Calculations on ordered MgTe0.5Se0.5 (space group P4/mmm) (3/3 superlattice) with WC (remark: doubtful: it includes the strain energy of another functional's geometry) yield a ΔHf of -1.02 eV/atom.
With GGA-PBEsol, we obtain for NaLiH4O2BrI (space group Pm) a Γ-point frequency of the computational cell's topmost phonon branch of 3343 1/cm.